{"formula": "free-standing (101)-oriented film of polar orthorhombic HfO₂ (Pmn21, 6 cation layers thick)", "case": "3.4 × 5.1 × 3.8 Å indexing cell, 2 H₂O adsorbed per 26 Å² cell on both top and bottom faces, faces labelled by as-cut polarization", "xc": "PBEsol on r²SCAN+rVV10 geometries", "remark": "not checked against measurements; the film left that phase as it relaxed, and what it became depends on the search", "surface excess energy per unit area relative to the parent crystal and gaseous H₂O at 0 K, averaged over both sides [J/m²]": -0.350, "relative energy ΔE taking the bulk m-phase (P21/c) and isolated H₂O at 0 K as zero [meV per cation]": 19.9}
{"formula": "Pca2_1 Hf₀.₅Zr₀.₅O₂ (011) slab in vacuum (8 cation layers)", "case": "clean slab, c as the polar axis, Hf layers alternating with Zr layers", "xc": "LDA on r²SCAN+rVV10 geometries", "remark": "not checked against measurements; includes the effect of the field from its faces' net charge; it may have no barrier to the lower form; only metastable", "surface excess energy per unit area relative to the parent crystal, averaged over both sides [J/m²]": 1.878, "ΔE vs. bulk monoclinic (P21/c) [meV per cation]": 592.5}